Formula & Space group & Case & Method & Largest spin moment on one atom [μB] & Energy relative to the unstrained cell [meV/atom] & Mean in-plane stress, positive in tension [GPa] \\
\hline
MnK$_2$GeF$_6$ & R$\bar{3}$ & (0001) biaxial strain, ε = +1% & r2SCAN & 4.586 & 0.727 & 0.974 \\